Calculated properties

Calculations on ordered Hf₀.₅Zr₀.₅ScGa₂Sb₂ (I4mm) with DFT-LDA (remark: doubtful: it includes the strain energy of another functional's geometry) yield a ΔH_f of -0.49 eV/atom.